Calculated properties

B3LYP-D4/C-PCM gives the aqueous cleavage of the Al-O bond of AlF2(H2O)-OAl(OH)2(H2O) (a cluster model of Al2O3) by acid hydrolysis with H3O⁺ (3 further explicit waters, etchant at 1 mol/L, hydrolysis) (remark: this method missed its lab check; the metal has fewer neighbors than in many solids, so may react far more easily than its film; the metal may hold too few waters; ωB97M-V's barriers on metals are below measured ones; forms with a further bridge, which can be much lower, were left out) a Gibbs free energy at 25 °C of the upper point relative to the lower point (points taken from the ωB97M-V barrier) of 45.7 kJ/mol.
r2SCAN+rVV10 predicts that a surface O atom (bonded to H and Si, and to Ta of the adsorbate; donating an H bond to O; level with the adsorbate-free surface's top heavy atom) beside intact adsorbed TaF5 on α-cristobalite SiO2(101) surface with 4.9 single silanol groups per nm² (adsorbed at a surface density of 0.61 × 10¹⁴ per cm²) has a d(O–H) of 0.98 angstrom, a d(O–Si) of 1.68 angstrom, a length of the O-Ta bond to the adsorbed species of 2.22 angstrom and a H-bond distance between its own H and the accepting O atom of 2.10 angstrom.
PBEsol + SOC + Boltzmann transport predicts that bcc tungsten with its (100) face coated by a thin layer of melt-quenched SiC (film areal density 44×10¹⁴ cm⁻², averaged over 2 structural models, A = 161 Å²) (remark: the same calculation in r2SCAN missed its lab check; a learned potential made the layer; the bare face reconstructs in this cell) has a diffusivity of surface scattering, 1 - p (0 if perfectly specular) of 0.554 and a (ρ − ρ_bulk)·d per surface of a thick film of 11.19 μΩ cm nm.
rev-vdW-DF2 predicts that O2 adsorbed on Ru(0001) precovered with 1.3 chd per nm² (1.59 nm² cell, chd: 1,3-cyclohexadiene) (remark: an adsorbed state may be short-lived; the search may have missed a lower arrangement of the layer) has a shortest O–Ru bond length between adsorbate and surface of 1.97 angstrom and an O-O bond length of the adsorbed species of 1.44 angstrom.
ωB97M-V//ωB97X-D3(BJ) predicts that the gas-phase reaction TiCl3(OH)⁻ → TiCl2(OH)⁻ + Cl (remark: not checked against measurements; unsure, as CCSD(T) disagrees; a structure keeps a stray imaginary mode) has a D(0 K) of 4.83 eV.
GGA-PBEsol gives Al0.75Sc0.25N, layered hexagonal, buckling suppressed by constraint, La dopant on 16.7% of cation sites (epitaxially strained to the (0001) plane of the wurtzite phase at +2% biaxial strain, single Al28Sc12La8N48 SQS) (remark: the same calculation in HSE06 missed its lab check) a theoretical band gap (counting any defect levels) of 1.3 eV.
r²SCAN gives an In atom (neighbours O at 2.06, 2.10, 2.16, 2.24, 2.27 and 2.36 Å; nearest metal Ga at 3.15 Å; 5.46 Å from the defect) at an O vacancy (charge +1; the missing O was bonded to 1 In and 2 Ga; nearest metals Ga at 1.7 Å, In at 2.1 Å, Ga at 2.3 Å, Ga at 3.2 Å and Ga at 3.7 Å) in amorphous In-Ga-Zn-O (In:Ga:Zn = 2:3:1) (remark: not checked against measurements; a learned potential made the glass; this method's Ga and In couplings were 30 to 70% too small in two measured radicals; the isotropic part lacks core polarization; this form is never the stable one in HSE06) an isotropic part of the ¹¹⁵In hyperfine tensor of 56.6 MHz, a weakest principal hyperfine coupling to the indium-115 nucleus of 54.3 MHz, a principal ¹¹⁵In hyperfine coupling constant of intermediate magnitude of 54.6 MHz and an A_max(¹¹⁵In) (hyperfine principal value of largest magnitude) of 60.9 MHz.
r2SCAN with HSE06 band edges + a polaron self-interaction correction gives the point defect Y_Al in AlN a zero-phonon energy for electron capture at a centre of charge +1 of 5.12 eV, an E_rel (e⁻ capture at q = +1) of 0.66 eV, an average phonon energy for electron capture in charge state +1 of 73 meV, a lower bound to the Huang-Rhys S factor for electron capture at a centre in charge state +1 of 9.1, a classical activation energy for non-radiative electron capture by a centre of charge +1 of 7.56 eV and a free-to-bound emission linewidth at 300 K (electron capture in charge state +1) of 0.55 eV.
r²SCAN predicts that Mo substituting for Si at the coincidence interface of tetragonal MoSi2(110) with TiN(001) (interface supercell with 6:12 surface cells, twist 1.7°, TiN strain components 2.7% and -3.8%, 1 antisite atom per 1.06 nm²) (remark: this method missed its lab check; an idealized interface, with no sites tried inside the TiN) has a Rice–Wang ΔW per antisite atom segregated to the TiN fracture surface (negative if embrittling) of 5.74 eV and an areal change in work of separation, antisite atom on the TiN fracture surface of 0.87 J m⁻².
r2SCAN+rVV10 predicts that the removal of one surface atom as Cu(g) on initially bare Cu(110), after adsorbing 5.6 N per nm² (0.72 nm² cell) (remark: not checked against measurements; a rebuilt layer, which a real surface needn't reach; an upper bound) has an energy required for removal at the least strongly held site found, any ligands being taken from the surface of 4.89 eV.
r2SCAN-D4//ωB97X-D3(BJ) gives the reaction COS(g) → CO(g) + S(g) (remark: not checked against measurements) a bond dissociation energy (BDE) at 0 K of 3.65 eV.
r2SCAN+rVV10//rev-vdW-DF2 gives direct dissociation of SiC* to adsorbed C and adsorbed Si over Ir(111) (remark: the same calculation in rev-vdW-DF2 missed its lab check) an Ea from the adsorbed reactant of 0.23 eV.